Relaxed structures from a DFT study of As on N's site at the threading screw (c-type) dislocation in AlN (P63mc)

They can include metastable forms and reference structures, such as a clean host or a free molecule. Learned potentials proposed many of the starting structures, and made any amorphous part.

The defect in the dipole's cell (Al336AsN335, charge +2), relaxed in r2SCAN:
672
Lattice="17.0646 -18.8737 2.4891 20.2065 18.8737 -2.4891 0 0 9.9566" pbc="T T T"
N 26.647 11.664 -1.415
N 15.863 14.33 -1.356
N 17.38 11.677 -1.341
N 20.461 11.694 -1.211
N 23.556 11.686 -1.236
N 18.919 14.409 -1.118
N 22.017 14.399 -1.061
Al 14.227 9.893 -1.025
Al 26.674 9.866 -0.865
Al 15.793 7.227 -0.822
Al 17.351 9.885 -0.769
Al 15.808 12.537 -0.841
N 20.474 17.109 -0.821
Al 25.11 7.184 -0.723
Al 20.452 9.89 -0.653
Al 23.562 9.883 -0.685
Al 25.126 12.57 -0.677
Al 18.89 7.194 -0.64
Al 21.996 7.195 -0.606
Al 18.907 12.586 -0.634
Al 22.016 12.581 -0.58
Al 17.33 4.508 -0.547
Al 23.538 4.506 -0.481
Al 17.363 15.279 -0.541
Al 20.429 4.504 -0.446
Al 20.473 15.278 -0.409
Al 18.873 1.813 -0.214
Al 21.962 1.813 -0.187
N 31.29 1.843 -0.144
N 4.931 4.517 -0.121
Al 1.836 0.887 0.07
Al 4.92 0.884 0.076
Al 36.013 0.888 0.114
N 7.99 4.627 0.086
Al 14.101 -0.924 0.201
Al 23.504 -0.875 0.161
Al 7.954 0.926 0.24
Al 32.843 0.961 0.217
N 9.341 2.085 0.17
N 32.838 4.501 0.19
Al 26.59 -0.888 0.352
N 9.6 7.224 0.397
Al 15.754 -3.583 0.496
Al 6.469 3.6 0.468
N 11.152 9.909 0.544
N 11.063 -4.517 0.598
Al 25.05 -3.589 0.563
N 11.161 4.52 0.583
N 29.776 -4.469 0.692
Al 11.065 1.498 0.671
N 29.709 4.444 0.715
Al 12.657 -3.537 0.823
Al 7.983 6.357 0.801
N 12.707 7.219 0.758
Al 26.604 -6.314 0.904
Al 31.342 3.488 0.873
Al 9.454 3.78 0.875
N 28.191 7.158 0.901
N 14.255 9.908 0.876
Al 28.093 -3.691 0.972
Al 29.769 -1.503 0.995
N 12.869 1.97 1.034
N 26.637 9.857 1.035
N 7.981 -4.499 1.052
N 31.524 -1.957 1.128
N 14.274 4.562 1.098
N 15.811 7.218 1.078
N 17.361 9.901 1.13
N 15.814 12.594 1.057
Al 11.128 -6.299 1.178
N 9.568 -1.742 1.217
N 26.616 4.463 1.188
Al 11.116 6.313 1.164
N 25.082 7.173 1.173
N 20.449 9.896 1.248
N 23.544 9.887 1.216
N 25.097 12.585 1.225
Al 9.573 -9.009 1.323
Al 29.732 -6.298 1.274
N 4.91 -4.486 1.34
Al 29.787 6.251 1.292
N 18.894 7.186 1.26
N 21.987 7.183 1.296
Al 12.669 9.004 1.317
N 18.909 12.609 1.266
N 22.003 12.598 1.32
N 17.333 4.478 1.352
N 23.526 4.474 1.421
N 17.361 15.315 1.356
Al 9.567 -3.624 1.505
N 6.442 -1.781 1.518
N 28.129 1.71 1.454
N 20.427 4.476 1.455
Al 28.225 8.962 1.476
Al 14.226 11.686 1.468
N 20.463 15.304 1.49
Al 8.02 -6.312 1.551
Al 31.363 -3.721 1.608
N 34.439 -1.736 1.582
N 15.753 1.751 1.587
Al 12.697 3.687 1.557
Al 14.23 6.349 1.576
Al 15.785 9.008 1.62
N 3.368 -1.774 1.654
N 18.858 1.772 1.686
N 21.956 1.774 1.714
N 25.025 1.774 1.658
Al 28.199 3.627 1.68
Al 26.657 6.294 1.672
Al 25.105 8.977 1.731
Al 26.657 11.639 1.667
Al 17.351 11.681 1.741
Al 15.805 14.356 1.73
Al 17.325 6.3 1.819
Al 18.892 8.989 1.802
Al 21.998 8.99 1.842
Al 23.56 11.678 1.842
Al 6.478 -3.615 1.909
Al 15.758 3.608 1.92
Al 20.433 6.296 1.927
Al 23.541 6.299 1.887
Al 20.453 11.686 1.866
N 17.288 -0.929 1.999
N 20.412 -0.92 2.002
N 1.824 0.926 1.969
N 4.921 0.929 1.981
N 35.982 0.935 2.007
Al 25.079 3.621 2.026
Al 18.905 14.382 1.959
Al 22.016 14.375 2.017
Al 3.373 -3.604 2.064
N 14.08 -0.978 2.12
N 23.528 -0.922 2.06
N 7.959 0.938 2.104
N 32.775 1.012 2.141
Al 18.863 3.604 2.09
Al 21.969 3.607 2.121
Al 7.896 -0.89 2.213
N 26.632 -0.946 2.231
Al 32.893 -0.879 2.217
Al 10.677 -0.721 2.198
Al 14.117 0.947 2.192
N 18.89 -14.366 2.314
N 18.861 -3.609 2.268
N 21.978 -3.606 2.296
Al 4.913 -0.912 2.323
Al 17.292 0.911 2.347
Al 20.475 17.068 2.258
N 15.77 -14.362 2.401
N 20.426 -6.289 2.445
N 15.741 -3.621 2.391
Al 1.828 -0.907 2.357
Al 36.002 -0.901 2.352
Al 29.244 0.689 2.428
Al 20.396 0.913 2.394
Al 23.477 0.919 2.413
Al 26.48 0.908 2.369
N 10.982 0.997 2.433
N 6.486 3.626 2.374
N 17.327 -11.681 2.502
N 20.438 -11.67 2.475
N 18.877 -8.984 2.516
N 17.313 -6.299 2.492
N 23.541 -6.289 2.55
N 25.089 -3.611 2.46
N 23.531 -11.632 2.598
N 15.766 -9.004 2.627
N 21.984 -8.967 2.553
N 14.204 -11.682 2.681
N 25.102 -8.974 2.737
N 14.201 -6.348 2.689
N 12.63 -3.69 2.728
Al 15.724 -1.77 2.731
Al 18.847 -1.781 2.677
Al 21.952 -1.781 2.706
N 29.659 -1.023 2.72
Al 3.381 1.787 2.657
Al 34.45 1.801 2.747
N 9.558 3.703 2.733
N 8.03 6.337 2.701
Al 20.442 -15.289 2.839
N 26.649 -6.295 2.802
Al 25.045 -1.784 2.836
Al 6.453 1.788 2.762
N 31.298 3.661 2.789
Al 17.345 -15.284 2.853
N 12.636 -9.008 2.882
Al 20.41 -4.476 2.925
N 28.175 -3.624 2.868
Al 14.245 -15.275 3.013
Al 18.89 -12.589 3.02
N 11.069 -11.704 2.995
Al 17.314 -4.48 2.971
Al 23.507 -4.48 3.024
Al 9.498 1.855 3.032
Al 4.924 4.492 2.954
Al 15.789 -12.585 3.121
Al 21.981 -12.579 3.07
Al 17.337 -9.894 3.138
Al 20.429 -9.881 3.104
Al 18.874 -7.182 3.072
Al 21.966 -7.173 3.105
N 11.079 -6.318 3.078
N 11.158 6.291 3.064
Al 23.515 -9.861 3.222
N 9.531 -9.011 3.221
Al 15.785 -7.208 3.191
N 29.77 -6.273 3.17
Al 14.233 -4.547 3.176
Al 7.984 4.53 3.218
Al 32.913 4.538 3.225
N 29.735 6.268 3.197
N 12.704 8.989 3.218
Al 14.232 -9.893 3.318
Al 25.063 -7.186 3.286
Al 26.581 -4.506 3.305
Al 12.718 -1.968 3.319
Al 28.113 -1.825 3.26
Al 12.679 -12.588 3.366
N 9.425 -3.733 3.374
Al 31.421 1.957 3.378
N 28.191 8.965 3.378
N 14.255 11.687 3.367
Al 26.629 -9.868 3.475
Al 12.675 -7.214 3.475
N 7.958 -6.343 3.451
N 31.332 -3.591 3.484
N 12.664 3.527 3.454
N 28.068 3.689 3.545
N 14.244 6.282 3.471
Al 9.565 7.202 3.469
N 15.803 8.988 3.519
Al 11.121 -9.913 3.623
Al 28.176 -7.184 3.592
N 26.607 6.312 3.573
N 25.08 8.982 3.631
Al 11.116 9.893 3.625
N 17.366 11.685 3.638
N 26.637 11.654 3.569
N 15.827 14.373 3.622
Al 11.097 -4.527 3.663
Al 11.073 4.505 3.681
N 17.341 6.275 3.718
N 18.902 8.981 3.701
N 21.994 8.985 3.743
N 23.551 11.692 3.743
Al 9.566 -7.224 3.837
Al 29.719 -4.511 3.764
N 6.435 -3.582 3.819
N 10.963 -1.373 3.797
N 15.776 3.566 3.81
Al 29.757 4.495 3.777
N 20.437 6.277 3.826
N 23.528 6.278 3.789
Al 12.658 7.198 3.848
N 20.456 11.695 3.768
N 25.061 3.583 3.93
N 18.91 14.407 3.862
N 22.015 14.402 3.918
N 3.35 -3.576 3.965
N 29.633 1.378 3.967
N 18.873 3.577 3.988
N 21.97 3.576 4.02
Al 28.22 7.187 3.971
Al 14.222 9.887 3.956
N 7.914 -0.869 4.061
N 32.861 -0.844 4.11
N 14.107 0.866 4.106
Al 26.664 9.865 4.117
Al 15.792 12.561 4.125
Al 7.972 -4.604 4.168
Al 9.291 -2.064 4.196
Al 31.311 -1.853 4.19
N 4.896 -0.877 4.223
N 35.985 -0.871 4.246
N 17.291 0.878 4.239
N 26.539 0.882 4.231
Al 14.186 4.49 4.151
Al 15.769 7.195 4.156
Al 17.338 9.883 4.207
N 20.478 17.106 4.157
N 1.815 -0.877 4.257
N 20.406 0.883 4.291
N 23.496 0.883 4.309
Al 12.426 1.76 4.256
Al 26.604 4.586 4.292
Al 18.876 7.192 4.336
Al 25.087 7.213 4.258
Al 20.444 9.89 4.326
Al 23.553 9.893 4.295
Al 18.901 12.585 4.344
Al 25.123 12.575 4.302
Al 4.911 -4.51 4.419
Al 27.945 2.04 4.417
Al 17.298 4.498 4.428
Al 21.984 7.199 4.374
Al 22.012 12.585 4.399
Al 17.353 15.277 4.437
Al 20.413 4.504 4.532
Al 23.517 4.514 4.498
N 15.792 -1.826 4.627
N 18.877 -1.809 4.575
N 21.985 -1.807 4.604
Al 34.413 -1.801 4.643
N 3.411 1.816 4.556
Al 15.685 1.804 4.604
N 34.525 1.855 4.628
Al 20.47 15.277 4.57
N 20.444 -15.257 4.739
Al 3.367 -1.81 4.739
Al 6.446 -1.812 4.656
N 25.118 -1.802 4.731
N 6.541 1.814 4.663
N 17.333 -15.252 4.752
N 20.431 -4.493 4.825
Al 18.835 1.812 4.756
Al 21.941 1.819 4.797
Al 25.02 1.838 4.762
N 14.217 -15.235 4.905
N 18.889 -12.57 4.92
N 17.322 -4.507 4.87
N 23.552 -4.488 4.925
N 9.723 1.862 4.89
N 4.958 4.508 4.857
N 15.773 -12.566 5.019
N 21.997 -12.562 4.971
N 17.333 -9.891 5.037
N 20.44 -9.875 5.004
N 18.881 -7.19 4.972
N 21.992 -7.177 5.005
Al 1.861 0.889 5.047
N 23.547 -9.861 5.121
N 15.785 -7.23 5.089
N 14.259 -4.624 5.071
Al 17.327 -0.881 5.072
Al 20.414 -0.88 5.079
Al 23.51 -0.874 5.133
Al 4.963 0.882 5.065
Al 36.059 0.897 5.071
N 8.071 4.525 5.109
N 32.948 4.636 5.12
Al 17.353 -17.079 5.155
N 14.212 -9.881 5.216
N 25.106 -7.183 5.184
N 26.662 -4.492 5.198
N 12.905 -2.085 5.153
N 28.308 -1.752 5.184
Al 14.29 -0.928 5.226
Al 8.151 0.922 5.168
N 31.657 2.11 5.201
N 12.656 -12.541 5.255
Al 18.871 -3.577 5.348
Al 26.608 -0.839 5.302
Al 33.063 0.966 5.255
Al 18.897 -14.386 5.392
N 26.666 -9.873 5.373
N 12.645 -7.22 5.377
Al 21.968 -3.575 5.376
N 9.615 7.212 5.367
Al 15.801 -14.38 5.482
N 11.088 -9.908 5.524
N 28.22 -7.186 5.492
Al 20.425 -6.274 5.524
Al 15.778 -3.598 5.457
Al 6.495 3.584 5.464
N 11.155 9.908 5.525
Al 17.346 -11.689 5.58
Al 20.437 -11.681 5.553
Al 18.885 -8.982 5.593
Al 21.976 -8.97 5.634
Al 17.333 -6.286 5.567
Al 23.523 -6.275 5.629
N 11.084 -4.519 5.562
Al 25.065 -3.571 5.55
N 11.182 4.514 5.575
Al 23.52 -11.662 5.686
Al 15.797 -9.003 5.706
N 9.535 -7.22 5.738
N 29.774 -4.509 5.655
Al 11.178 -1.505 5.65
N 29.742 4.455 5.674
N 12.704 7.207 5.745
Al 14.244 -11.673 5.752
Al 25.077 -8.979 5.816
Al 14.262 -6.356 5.782
Al 29.966 1.568 5.754
Al 9.589 3.533 5.798
Al 8.025 6.301 5.772
Al 26.622 -6.291 5.878
Al 12.79 -3.782 5.858
Al 28.168 -3.605 5.906
Al 31.499 3.809 5.907
N 28.192 7.173 5.874
N 14.254 9.905 5.854
Al 12.677 -9.006 5.96
N 9.374 -1.973 6.009
N 14.261 4.494 6.034
N 26.647 9.88 6.018
N 15.82 12.583 6.024
Al 11.128 -11.694 6.081
Al 11.126 -6.315 6.143
N 7.968 -4.565 6.072
N 31.289 -1.861 6.089
N 15.803 7.2 6.051
N 17.359 9.893 6.105
N 12.673 1.737 6.202
N 26.626 4.502 6.198
Al 11.115 6.293 6.154
N 18.894 7.185 6.237
N 25.085 7.187 6.159
N 20.45 9.896 6.227
N 23.547 9.894 6.196
N 18.911 12.606 6.245
N 25.108 12.597 6.202
Al 9.574 -9.007 6.299
Al 29.727 -6.298 6.26
N 4.907 -4.478 6.319
Al 29.697 -1.052 6.318
N 28.15 1.853 6.26
N 17.333 4.483 6.33
Al 29.783 6.273 6.268
N 21.99 7.185 6.274
Al 12.671 8.996 6.296
N 22.009 12.601 6.299
N 17.371 15.317 6.344
N 20.432 4.478 6.432
N 23.531 4.475 6.398
Al 14.229 11.684 6.44
Al 9.544 -3.69 6.534
Al 31.297 -3.658 6.525
N 34.424 -1.76 6.54
N 15.802 1.78 6.508
Al 12.676 3.618 6.486
Al 14.224 6.304 6.529
Al 28.23 8.976 6.456
N 20.473 15.304 6.469
Al 8.013 -6.352 6.554
N 3.381 -1.77 6.64
N 6.489 -1.752 6.552
Al 15.782 8.996 6.593
Al 26.68 11.674 6.645
N 18.876 1.777 6.657
N 21.977 1.777 6.695
N 25.092 1.765 6.655
Al 28.195 3.639 6.692
Al 26.661 6.318 6.67
Al 25.112 8.992 6.713
Al 17.355 11.671 6.716
Al 15.829 14.325 6.703
Al 17.326 6.301 6.796
Al 18.894 8.987 6.779
Al 22.002 8.993 6.82
Al 20.458 11.686 6.845
Al 23.57 11.686 6.82
Al 6.483 -3.609 6.889
N 1.863 0.926 6.946
Al 15.764 3.613 6.897
Al 20.435 6.298 6.905
Al 23.545 6.301 6.866
Al 18.917 14.379 6.938
N 17.379 -17.049 7.049
Al 3.375 -3.601 7.047
N 17.327 -0.927 6.978
N 20.422 -0.918 6.98
N 23.512 -0.919 7.028
N 4.97 0.931 6.959
N 36.064 0.939 6.97
Al 25.088 3.62 7.004
Al 22.028 14.378 6.994
N 14.286 -0.941 7.092
N 8.173 0.979 7.088
N 33.113 0.951 7.093
Al 18.869 3.607 7.064
Al 21.976 3.609 7.102
N 18.873 -3.608 7.248
Al 8.123 -0.948 7.16
N 26.58 -0.921 7.179
Al 32.916 -0.865 7.186
N 30.437 0.519 7.167
Al 11.571 0.709 7.182
Al 14.349 0.887 7.2
Al 20.497 17.071 7.233
N 18.908 -14.365 7.292
N 21.982 -3.605 7.275
Al 1.839 -0.906 7.335
Al 4.949 -0.909 7.306
Al 36.004 -0.897 7.313
Al 17.33 0.914 7.32
Al 26.665 0.967 7.342
N 15.803 -14.351 7.38
N 20.433 -6.292 7.424
N 15.763 -3.623 7.364
N 25.09 -3.599 7.447
N 11.26 -1.007 7.417
Al 20.415 0.915 7.369
Al 23.517 0.921 7.385
N 6.509 3.623 7.359
N 17.341 -11.675 7.48
N 20.451 -11.674 7.454
N 18.885 -8.985 7.494
N 21.994 -8.977 7.533
N 17.323 -6.3 7.468
N 23.546 -6.29 7.528
N 23.557 -11.663 7.582
N 15.778 -8.991 7.606
Al 3.413 1.787 7.633
N 14.236 -11.639 7.653
N 25.108 -8.982 7.714
N 14.217 -6.334 7.683
N 12.686 -3.705 7.717
Al 18.867 -1.78 7.66
Al 21.951 -1.779 7.686
Al 6.527 1.771 7.697
N 9.617 3.688 7.703
N 8.044 6.349 7.663
Al 17.366 -15.282 7.834
Al 20.461 -15.289 7.817
N 26.652 -6.304 7.773
N 28.19 -3.63 7.794
Al 15.793 -1.787 7.753
Al 25.012 -1.761 7.805
Al 34.577 1.805 7.772
N 31.353 3.647 7.75
N 12.642 -8.996 7.861
Al 17.326 -4.485 7.946
Al 20.417 -4.479 7.904
Al 4.937 4.486 7.937
Al 14.278 -15.254 7.979
Al 18.9 -12.588 7.999
N 11.086 -11.689 7.987
N 11.084 -6.292 8.044
Al 23.508 -4.48 8.002
Al 12.745 -1.86 8.02
Al 31.605 1.807 7.962
Al 15.804 -12.573 8.094
Al 21.994 -12.589 8.052
Al 17.344 -9.889 8.117
Al 20.436 -9.885 8.082
Al 18.88 -7.183 8.051
Al 21.972 -7.179 8.083
Al 8.014 4.545 8.148
N 11.163 6.314 8.055
Al 23.527 -9.88 8.199
N 9.536 -8.991 8.2
Al 15.797 -7.2 8.179
N 29.771 -6.257 8.164
Al 14.261 -4.53 8.204
Al 27.909 -1.876 8.192
N 29.736 6.216 8.169
N 12.708 9.003 8.195
Al 14.246 -9.868 8.3
Al 25.066 -7.193 8.261
Al 26.586 -4.519 8.255
Al 9.529 1.965 8.292
Al 32.935 4.508 8.258
N 14.262 11.694 8.34
Al 12.731 -12.515 8.356
Al 12.678 -7.201 8.449
N 7.998 -6.285 8.448
N 31.361 -3.586 8.433
N 9.577 -3.531 8.431
N 12.819 3.73 8.356
N 14.285 6.338 8.43
N 28.197 8.946 8.356
Al 26.633 -9.879 8.451
Al 9.568 7.208 8.452
N 15.815 9.006 8.494
Al 11.124 -9.895 8.605
Al 28.179 -7.182 8.573
N 28.186 3.456 8.593
Al 11.146 4.522 8.641
N 26.643 6.247 8.565
N 25.096 8.966 8.61
Al 11.117 9.895 8.602
Al 11.168 -4.509 8.661
Al 29.731 -4.48 8.739
As 29.612 -0.191 8.681
N 17.355 6.285 8.699
N 18.911 8.98 8.68
N 22.001 8.982 8.721
Al 9.583 -7.203 8.828
N 6.466 -3.567 8.78
N 11.284 1.368 8.777
N 15.809 3.58 8.807
Al 29.82 4.432 8.779
N 20.448 6.276 8.804
N 23.539 6.271 8.764
Al 12.676 7.215 8.814
N 3.368 -3.575 8.946
N 25.075 3.564 8.896
N 14.334 0.866 9.048
N 18.894 3.577 8.964
N 21.985 3.575 9.001
Al 28.235 7.161 8.96
Al 8.053 -4.495 9.126
N 8.133 -0.865 9.075
N 32.978 -0.83 9.066
Al 9.804 -1.766 9.228
N 1.838 -0.877 9.234
N 4.952 -0.876 9.199
N 36.02 -0.863 9.213
N 17.35 0.878 9.219
Al 12.954 2.06 9.179
Al 14.271 4.6 9.151
Al 31.612 -1.954 9.275
N 20.427 0.88 9.267
N 23.515 0.873 9.28
N 26.591 0.861 9.255
Al 26.664 4.481 9.261
Al 4.941 -4.497 9.394
N 3.378 1.817 9.531
Al 28.168 1.767 9.536
Al 6.553 -1.805 9.571
N 18.855 -1.808 9.561
N 21.977 -1.808 9.587
Al 34.478 -1.789 9.635
N 6.458 1.83 9.592
Al 15.797 1.81 9.648
N 17.351 -15.252 9.735
N 20.46 -15.256 9.717
Al 3.403 -1.807 9.709
N 15.716 -1.812 9.655
N 25.098 -1.814 9.709
Al 25.052 1.822 9.714
N 34.439 1.825 9.675
N 17.298 -4.499 9.849
N 20.42 -4.493 9.804
N 14.245 -15.241 9.885
N 18.892 -12.567 9.899
N 23.536 -4.497 9.902
N 12.533 -1.864 9.878
N 15.778 -12.559 9.994
N 22.002 -12.566 9.952
N 17.326 -9.88 10.017
N 20.437 -9.875 9.983
N 18.871 -7.185 9.951
N 21.984 -7.179 9.982
Al 17.395 -17.081 10.137
N 23.544 -9.864 10.096
N 15.76 -7.201 10.075
N 14.18 -4.524 10.094
N 28.161 -1.931 10.095
Al 17.292 -0.88 10.061
Al 20.404 -0.881 10.059
N 14.207 -9.88 10.199
N 25.094 -7.195 10.16
N 26.632 -4.538 10.155
N 12.668 -12.565 10.255
N 12.63 -7.213 10.347
Al 18.857 -3.577 10.326
Al 18.909 -14.384 10.371
N 26.666 -9.869 10.352
Al 21.958 -3.578 10.354
Al 15.815 -14.371 10.457
Al 20.44 -11.681 10.532
N 11.085 -9.916 10.503
N 28.218 -7.18 10.473
Al 20.418 -6.274 10.502
Al 17.347 -11.682 10.559
Al 18.881 -8.978 10.573
Al 21.974 -8.971 10.61
Al 17.321 -6.279 10.55
Al 23.515 -6.28 10.607
Al 14.249 -11.675 10.742
Al 23.526 -11.663 10.656
Al 15.786 -8.987 10.687
N 9.539 -7.216 10.725
Al 25.072 -8.984 10.793
Al 14.22 -6.303 10.754
Al 12.672 -9 10.939
Al 11.124 -11.71 11.055
N 17.341 -17.055 12.038
